Simulation summary

Task: estimate the r²SCAN result for PtCuLa4Ba2O10 (Cmmm, #65).
Answer: effective density of valence states at 300 K 3.2e+20 per cm³, distance to the next valence band of its spin 0.01 eV and distance to the valence top of the other spin 0.06 eV